DFT results

reaction Al(EtCp)I2* → Al(EtCp)I* + I* on Al-terminated Ni2Al3(10-11)
functional: optB88-vdW//rev-vdW-DF2
remark: the same calculation in rev-vdW-DF2 missed its lab check; an adsorbate's ring lies on the surface, and has nearly left its metal
activation barrier relative to the adsorbed reactant: 0.04 eV

the reaction NH3* → NH2* + H* on Al/Co-terminated CoAl(110) precovered with 3.3 I per nm², 0.91 nm² cell
functional: optB88-vdW//rev-vdW-DF2
remark: the same calculation in rev-vdW-DF2 missed its lab check on clean surfaces' barriers
activation barrier relative to the adsorbed reactant: 0.93 eV
reverse activation energy relative to the separately adsorbed products: 1.44 eV
TS energy shift, covered minus clean surface, gas-referenced: -0.15 eV

the reaction Al(CH3)3* → Al(CH3)2* + CH3* on Al-terminated RuAl(100) precovered with 1.2 (EtCp) per nm², 1.61 nm² cell
functional: rev-vdW-DF2
remark: this method missed its lab check on clean surfaces' barriers; the barrier may be too high, as the path starts above the reactants' lowest state; the saddle has no imaginary mode on a rigid slab; the layer rearranges into a higher form than its reference, and a lower one may exist; the search may have missed a lower arrangement of the layer
activation barrier relative to the adsorbed reactant: 0.50 eV
energy of the activated complex relative to the reactant in the gas phase: -0.94 eV

bond cleavage in adsorbed SiClF yielding SiCl* + F* on the Mo/Si termination of tetragonal MoSi2(110)
functional: RPBE//rev-vdW-DF2
activation barrier relative to the adsorbed reactant: 0.83 eV

the reaction ScBr3* → ScBr2* + Br* on Al/Sc-terminated Al3Sc(111) precovered with 16.4 Al per nm², 1.16 nm² cell
functional: r²SCAN+rVV10//rev-vdW-DF2
remark: the same calculation in rev-vdW-DF2 missed its lab check on clean surfaces' barriers; the surface itself rearranges; the barrier may be too high, as the path starts above the reactants' lowest state
activation barrier relative to the adsorbed reactant: 0.83 eV

reaction Al(CH3CH(CH2)CH3)(dmap)* → Al(CH3CH(CH2)CH3)* + dmap* on Al-terminated NiAl(100), dmap: 1-dimethylamino-2-propoxide
functional: rev-vdW-DF2
remark: this method missed its lab check; DFT didn't follow the whole path
activation barrier relative to the adsorbed reactant: 0.77 eV

the reaction AlCpCl2* → AlCpCl* + Cl* on Al-terminated D023-ZrAl3(110)
functional: r²SCAN+rVV10//rev-vdW-DF2
remark: the same calculation in rev-vdW-DF2 missed its lab check
activation barrier relative to the adsorbed reactant: 0.10 eV
energy of the activated complex relative to the reactant in the gas phase: -2.22 eV

H2O* decomposition to OH* + H* over Ru(10-15) in the presence of coadsorbed ethylcyclopentadienyl (EtCp) at 1.8 nm⁻², 1.69 nm² cell
functional: r²SCAN+rVV10//rev-vdW-DF2
remark: the same calculation in rev-vdW-DF2 missed its lab check on clean surfaces' barriers
activation barrier relative to the adsorbed reactant: 0.65 eV
reverse activation energy relative to the separately adsorbed products: 1.67 eV

the reaction CH3NCH* → CH2NCH* + H* on Pt(111)
functional: optB88-vdW//rev-vdW-DF2
remark: the same calculation in rev-vdW-DF2 missed its lab check
activation barrier relative to the adsorbed reactant: 0.94 eV

the reaction SiHCl3* → SiCl3* + H* on Si-terminated CoSi2(111) precovered with 3.4 acac per nm², 1.49 nm² cell, acac: acetylacetonate
functional: rev-vdW-DF2
remark: this method missed its lab check on clean surfaces' barriers; the layer rearranges into a lower form than its reference; the layer has a lower arrangement that the search missed; counts from the reactant's rearranged layer; the barrier may be too low, as DFT didn't follow the whole path; a lower path may have been missed
activation barrier relative to the adsorbed reactant: 2.14 eV

bond scission in Nb(CH3)3Cl2* to give Nb(CH3)2Cl2* and CH3* on Si-terminated NbSi2(10-12) with a pre-existing H adlayer of 9.8 atoms per nm², 1.53 nm² cell
functional: optB88-vdW//rev-vdW-DF2
remark: the same calculation in rev-vdW-DF2 missed its lab check on clean surfaces' barriers; the layer rearranges into a higher form than its reference, and a lower one may exist
activation barrier relative to the adsorbed reactant: 0.19 eV
energy of the activated complex relative to the reactant in the gas phase: -0.77 eV
TS energy shift, covered minus clean surface, gas-referenced: 0.63 eV

reaction Ru(dmbd)* → Ru(CH3C(CH)C(CH2)CH3)* + H* on Ru/Si-terminated CsCl-type RuSi(110) precovered with 14.4 Si per nm², 0.97 nm² cell, dmbd: 2,3-dimethylbutadiene
functional: optB88-vdW//rev-vdW-DF2
remark: the same calculation in rev-vdW-DF2 missed its lab check on clean surfaces' barriers; the barrier may be too high, as the path starts above the reactants' lowest state; the surface itself rearranges; the layer rearranges into a higher form than its reference, and a lower one may exist; the barrier may be too low, as DFT didn't follow the whole path
activation barrier relative to the adsorbed reactant: 2.06 eV

elementary step HCOOH* → HCOO* + H* on CH2CHCHCH2-covered Mo(110) with 1.8 preadsorbed CH2CHCHCH2 per nm², 1.12 nm² cell
functional: r²SCAN+rVV10//rev-vdW-DF2
remark: the same calculation in rev-vdW-DF2 missed its lab check on clean surfaces' barriers; the layer has a lower arrangement that the search missed
activation barrier relative to the adsorbed reactant: 0.51 eV
reverse activation energy relative to the separately adsorbed products: 2.14 eV
TS energy shift, covered minus clean surface, gas-referenced: -0.03 eV

CH3CH(CH3)OH* decomposition to CH3C(CH3)OH* + H* over Rh(111) in the presence of coadsorbed ethylcyclopentadienyl (EtCp) at 1.9 nm⁻², 1.57 nm² cell
functional: r²SCAN+rVV10//rev-vdW-DF2
remark: the same calculation in rev-vdW-DF2 missed its lab check on clean surfaces' barriers; the slab's lower magnetic state isn't used
activation barrier relative to the adsorbed reactant: 0.84 eV

the reaction IrF6* → IrF5* + F* on Ir(211) precovered with 5.5 H per nm², 1.09 nm² cell
functional: RPBE//rev-vdW-DF2
activation barrier relative to the adsorbed reactant: 0.40 eV
energy of the activated complex relative to the reactant in the gas phase: -0.46 eV

SiCH3* → CH3* + Si* on Al/Cu-terminated η2-CuAl(001) (axes b < c < a)
functional: r²SCAN+rVV10//rev-vdW-DF2
remark: the same calculation in rev-vdW-DF2 missed its lab check
activation barrier relative to the adsorbed reactant: 0.84 eV